{"compound": "a-InGaZnO₄ (low density, 5.53 g/cc)", "system": "O atom (bonded to 2 In and 1 Ga; 2.85 Å from the defect) at interstitial H (charge -1; as H on metal; nearest metals Zn at 1.6 Å, Zn at 1.7 Å, In at 2.3 Å, Ga at 3.3 Å and Zn at 3.5 Å)", "method": "LAK on r2SCAN geometries", "remark": "such values missed their lab check; a learned potential made the glass; usually not the lowest form at this charge", "C_Q(¹⁷O) [MHz]": 5.10}